SrCaYInTe4 (P2/m)
functional: r²SCAN
volumetric mass density: 5.04 g/cm³
energy above the lowest-energy combination of other phases: 24 meV per atom
crystal binding energy relative to isolated atoms: 3.99 eV atom⁻¹

HfMo3Ti4 (R-3m, No. 166)
functional: r²SCAN
volumetric mass density: 8.10 g/cm³
energy above the lowest-energy combination of other phases: 26 meV per atom
crystal binding energy relative to isolated atoms: 5.32 eV atom⁻¹
total DOS at the Fermi energy: 1.09 per eV per atom

B8YZr3 (P6/mmm, No. 191)
functional: r²SCAN
volumetric mass density: 5.81 g/cm³
energy above the lowest-energy combination of other phases: -4 meV per atom
crystal binding energy relative to isolated atoms: 6.84 eV atom⁻¹
total DOS at the Fermi energy: 0.15 per eV per atom

AgLi3Pb2Te4 (P3m1, No. 156)
functional: r²SCAN+rVV10
volumetric mass density: 6.34 g/cm³
energy above the lowest-energy combination of other phases: 16 meV per atom
crystal binding energy relative to isolated atoms: 3.15 eV atom⁻¹

HgNa2S4Sn (I-4, No. 82)
functional: r²SCAN
volumetric mass density: 3.80 g/cm³
energy above the lowest-energy combination of other phases: 36 meV per atom
crystal binding energy relative to isolated atoms: 3.01 eV atom⁻¹

Ni2PdSn4 (C2/m, No. 12)
functional: r²SCAN
volumetric mass density: 8.85 g/cm³
energy above the lowest-energy combination of other phases: 5 meV per atom
crystal binding energy relative to isolated atoms: 4.04 eV atom⁻¹
total DOS at the Fermi energy: 0.35 per eV per atom

ZnAl3GeN5 (P2221)
functional: r²SCAN
volumetric mass density: 4.46 g/cm³
energy above the lowest-energy combination of other phases: 26 meV per atom
crystal binding energy relative to isolated atoms: 5.09 eV atom⁻¹

S2Se4SiW2 (P-3m1, No. 164)
functional: r²SCAN+rVV10
volumetric mass density: 7.22 g/cm³
energy above the lowest-energy combination of other phases: 50 meV per atom
crystal binding energy relative to isolated atoms: 4.91 eV atom⁻¹

Pb10Hf3Sn7O30 (R3)
functional: r²SCAN+rVV10
volumetric mass density: 9.56 g/cm³
energy above the lowest-energy combination of other phases: 25 meV per atom
crystal binding energy relative to isolated atoms: 5.23 eV atom⁻¹

platinum(IV) sulfide (Cmmm, No. 65)
functional: r²SCAN+rVV10
volumetric mass density: 7.07 g/cm³
crystal binding energy relative to isolated atoms: 4.04 eV atom⁻¹
total DOS at the Fermi energy: 0.822 per eV per atom
observed: PtS2 (P-3m1): density = 7.66 g/cm³ (298 K), cohesive energy = 4.25 eV per atom (heats of formation)

La3N3Zn2 (I4/mmm, No. 139)
functional: r²SCAN
volumetric mass density: 6.81 g/cm³
energy above the lowest-energy combination of other phases: 30 meV per atom
crystal binding energy relative to isolated atoms: 4.77 eV atom⁻¹
total DOS at the Fermi energy: 0.23 per eV per atom

P4TaV (Cm, No. 8)
functional: r²SCAN
volumetric mass density: 6.64 g/cm³
energy above the lowest-energy combination of other phases: 23 meV per atom
crystal binding energy relative to isolated atoms: 5.03 eV atom⁻¹
total DOS at the Fermi energy: 0.05 per eV per atom

Os2Th (P6_3/mmc, No. 194)
functional: r²SCAN
volumetric mass density: 17.87 g/cm³
energy above the lowest-energy combination of other phases: -50 meV per atom
crystal binding energy relative to isolated atoms: 7.64 eV atom⁻¹
total DOS at the Fermi energy: 0.68 per eV per atom

MnOSbSm (P4/nmm, No. 129)
functional: r²SCAN
volumetric mass density: 6.99 g/cm³
energy above the lowest-energy combination of other phases: -63 meV per atom

Sr2AlRhO6 (Cm)
functional: r²SCAN
volumetric mass density: 5.65 g/cm³
energy above the lowest-energy combination of other phases: 13 meV per atom
crystal binding energy relative to isolated atoms: 5.38 eV atom⁻¹
total DOS at the Fermi energy: 0.26 per eV per atom

cubic barium tin oxide (Pm-3m, No. 221)
functional: r²SCAN
volumetric mass density: 7.16 g/cm³
energy above the lowest-energy combination of other phases: -36 meV per atom
crystal binding energy relative to isolated atoms: 5.23 eV atom⁻¹
observed: density = 7.24 g/cm³

Ga2Li2Pt2TiZr (R3m, No. 160)
functional: r²SCAN
volumetric mass density: 9.48 g/cm³
energy above the lowest-energy combination of other phases: 10 meV per atom
crystal binding energy relative to isolated atoms: 4.71 eV atom⁻¹

Ge6La2Li (Amm2, No. 38)
functional: r²SCAN
volumetric mass density: 6.16 g/cm³
energy above the lowest-energy combination of other phases: 102 meV per atom
crystal binding energy relative to isolated atoms: 4.14 eV atom⁻¹
total DOS at the Fermi energy: 0.25 per eV per atom
observed: Ge6La2Li (La2AlGe6 type, C2/m): density = 6.07 g/cm³ (single crystal, X-ray density, single-crystal X-ray diffraction)

hafnium titanate (I4_1/a, No. 88)
functional: r²SCAN
volumetric mass density: 7.60 g/cm³
energy above the lowest-energy combination of other phases: 19 meV per atom
crystal binding energy relative to isolated atoms: 7.29 eV atom⁻¹
observed: HfTiO4 (Pbcn): density = 7.21 g/cm³

Li15Cu9Ti8Ge4O36 (P-1)
functional: r²SCAN+U
volumetric mass density: 4.52 g/cm³
energy above the lowest-energy combination of other phases: 10 meV per atom

NiAs-type vanadium monotelluride
functional: r²SCAN
volumetric mass density: 6.46 g/cm³
energy above the lowest-energy combination of other phases: -62 meV per atom
crystal binding energy relative to isolated atoms: 4.11 eV atom⁻¹

Ca6CBi2O (Fm-3m)
functional: r²SCAN
volumetric mass density: 4.77 g/cm³
energy above the lowest-energy combination of other phases: 22 meV per atom
crystal binding energy relative to isolated atoms: 3.99 eV atom⁻¹

PbPtSe3 (P2_1/m, No. 11)
functional: r²SCAN+rVV10
volumetric mass density: 8.74 g/cm³
energy above the lowest-energy combination of other phases: 165 meV per atom
crystal binding energy relative to isolated atoms: 3.83 eV atom⁻¹
total DOS at the Fermi energy: 0.16 per eV per atom

YTa2O5N (Pna21)
functional: r²SCAN
volumetric mass density: 8.22 g/cm³
crystal binding energy relative to isolated atoms: 7.40 eV atom⁻¹